Simulation summary

formula	symmetry	system	theory	result
C	Fd-3m, no. 227	Pd_C center, charge -2, spin 1, about C3v symmetry, nucleus: C with 4 C at 1.54 to 1.56 Å, 2.97 Å from the atom with the most spin, mean of 3 alike	PBEsol on HSE06 geometries	¹³C Fermi contact term a 3.87 MHz; b(¹³C) (where A∥ = a + 2b) -0.44 MHz; N↑ − N↓ in the atom's Voronoi cell 0.015 electrons
4H-CSi	P63mc, no. 186	Mg_Si–Ti_Si center, 4H polytype, charge -1, spin 1/2, on the quasi-cubic site of Si and the quasi-cubic site of Si, about C1 symmetry, nucleus: C with 4 Si at 1.88 to 1.90 Å, 2.88 Å from the atom with the most spin	DFT-HSE06	¹³C Fermi contact term a 13.4 MHz; b(¹³C) (where A∥ = a + 2b) 6.06 MHz; N↑ − N↓ in the atom's Voronoi cell 0.054 electrons; l = 0 projected spin population in the atom's PAW sphere 0.003 electrons; atomic p spin population ρ_p (PAW sphere) 0.032 electrons